First-principles data

r2SCAN meta-GGA predicts that ZrAgInSn (Pmmm) has a permittivity at 633 nm (ε1) of 3.9 and a permittivity at 633 nm (ε2) of 26.
r2SCAN+rVV10 gives Tl₂InSe₃ (C2/c) a permittivity at 633 nm (ε1) of 4.8 and a permittivity at 633 nm (ε2) of 14.
r2SCAN meta-GGA gives YNi₄As₂ (R-3m) a permittivity at 633 nm (ε1) of -2.2 and a permittivity at 633 nm (ε2) of 14.
r2SCAN meta-GGA gives YRh4B4 (P42/n) a permittivity at 633 nm (ε1) of 7.7 and a permittivity at 633 nm (ε2) of 21.
r2SCAN+rVV10 predicts that La₆AlSe₅ (C2/m) has a permittivity at 633 nm (ε1) of 1.3 and a permittivity at 633 nm (ε2) of 5.6.
r2SCAN+rVV10 predicts that La₅PtSb₂ (Pbam) has a permittivity at 633 nm (ε1) of -0.33 and a permittivity at 633 nm (ε2) of 12.
r2SCAN meta-GGA gives Ra₂SrRuO₆ (Fm-3m) a permittivity at 633 nm (ε1) of 6.1 and a permittivity at 633 nm (ε2) of 3.0.
r2SCAN meta-GGA gives TiTaGeC (P63mc) a permittivity at 633 nm (ε1) of 1.4 and a permittivity at 633 nm (ε2) of 16.
r2SCAN meta-GGA predicts that FeCuGe (P4/nmm) has a permittivity at 633 nm (ε1) of 0.86 and a permittivity at 633 nm (ε2) of 18.
r2SCAN meta-GGA predicts that Y₃Mg₃IrCuGa (P-6) has a permittivity at 633 nm (ε1) of -3.8 and a permittivity at 633 nm (ε2) of 22.
r2SCAN meta-GGA predicts that ZrPtAl (Pnma) has a permittivity at 633 nm (ε1) of -0.33 and a permittivity at 633 nm (ε2) of 17.
r2SCAN meta-GGA gives Y₂WRu₅B₂ (P4/mbm) a permittivity at 633 nm (ε1) of 14 and a permittivity at 633 nm (ε2) of 26.